NiRuGe<sub>2</sub> (Pmn2<sub>1</sub>, #31), biaxially strained by -3% in the (010) plane, cell otherwise fixed
functional: DFT-PBEsol
ΔE vs. the undeformed cell: 32.30 meV atom⁻¹
mean in-plane stress σ<sub>∥</sub> (positive = tensile): -13.09 GPa